First-principles data

compound  space group  case  method  remark  result
amorphous SiO$_2$ with one OH group per six Si atoms (Si$_{36}$O$_{75}$H$_6$ model)  -  reaction Si-O + NH3 → Si-NH2 + H-O of one molecule with one Si-O bond, single site chosen for a low-energy product: bond length 1.62 Å, Si under attack with 4 O neighbors, departing O with 2 Si neighbors and a bond angle of 152°  r²SCAN on r²SCAN+rVV10 geometries  not checked against measurements; the glass is a bond-switching model  encounter complex energy relative to the infinitely separated molecule and glass -0.60 eV
amorphous In-Ga-Zn oxide (In:Ga:Zn = 1:2:1)  -  O atom (neighbours Ga at 1.88 Å (which has 4 O), Zn at 2.01 Å (4 O), In at 2.16 Å (5 O), In at 2.49 Å (7 O)), defect-free, quenched sample 2, 1 eV broadening, energy scale calibrated to ZnO's measured peak  r²SCAN with a full core hole  such values missed their lab check; a learned potential made the glass  O K-edge onset energy (σ = 0.25 Mb) 532.38 eV; normalized first moment of the O K-edge XAS spectrum over 528–548 eV 538.12 eV; photon energy of the 1st of 2 absorption maxima at the oxygen K edge 535.0 eV; O K-edge absorption peak energy (2nd of 2 peaks) 543.7 eV
LiIrGa2  Fm-3m  (110) top surface, current along [1-10], single crystal with fully diffuse surfaces  r²SCAN + a Boltzmann size-effect model  not checked against measurements; its bulk resistivity comes from a calculation that missed its lab check  film resistivity ρ at t = 5 nm, T = 295 K 24.0 μΩ cm; film resistivity ρ at t = 10 nm, T = 295 K 20.7 μΩ cm; film resistivity ρ at t = 20 nm, T = 295 K 19.0 μΩ cm
α-cristobalite SiO2(101) with 4.9 single silanols per nm²  -  C atom (in C6H17HfN2O; bonded to 2 H, N and C; one of 2 alike) of the adsorbed product of the step O-Hf(NEtMe)3* + H2O → O-Hf(NEtMe)2(OH)* + HNEtMe (earlier: Hf(NEtMe)4 binds at O-H and loses NEtMe as HNEtMe), coverage 0.61 per nm²  r²SCAN on r²SCAN+rVV10 geometries  the product may have lower forms  ground-state Bader charge of C 0.38 e; Bader charge of C with the core hole (hole charge included) -0.72 e; Bader electrons gained by the adsorbate upon core-hole creation (overestimates the charge transfer) 0.07; max–min spread in initial-state C 1s chemical shifts among like atoms 0.12 eV
gas-phase reaction MoBr4 + SiH4 → MoHBr3 + SiH3Br  -  -  r²SCAN-D4//PBE0-D3(BJ)  not checked against measurements; oxidative addition wasn't searched  apparent enthalpy barrier of the single step at 298 K, relative to infinitely separated reactants 92.8 kJ/mol
zincblende AlP  -  zirconium atom occupying an aluminum lattice site, q = +1, n$_{def}$ = 1 × 10²⁰ cm⁻³, no scattering by free carriers  r²SCAN + T-matrix and Boltzmann transport  this method missed its lab check on dopants that give free carriers; the defect's scattering is probably a little low  κ$_L$ (300 K, boundary MFP 20 nm) 10.6 W/m·K; κ$_L$ (300 K, boundary MFP 100 nm) 20.0 W/m·K; κ$_L$ (300 K, boundary MFP 1000 nm) 30.5 W/m·K
clean 2×1 Si(001) with all top-layer sites occupied by arsenic  -  reaction P (adatom) + As (top layer) → P (top layer) + As (adatom) (an adatom's exchange into the top layer), A = 2.36 nm² per surface cell  transition-state theory on r²SCAN+rVV10  not checked against measurements  log10(k/s⁻¹) at 400 °C 6.3; log10(k/s⁻¹) at 600 °C 7.8; log10(k/s⁻¹) at 800 °C 8.7; log10(k/s⁻¹) at 1000 °C 9.3
RuCp2 adsorbed on bare Si0.5Ge0.5(100), with buckled dimers (p(2×2))  -  coverage 0.82 per nm², intact  rev-vdW-DF2//r²SCAN+rVV10  the same calculation in r2SCAN+rVV10 missed its lab check; partly dissociated, with a bond stretched by over 18%; one random arrangement of the alloy  ΔE$_{ads}$ (negative means binding) -1.43 eV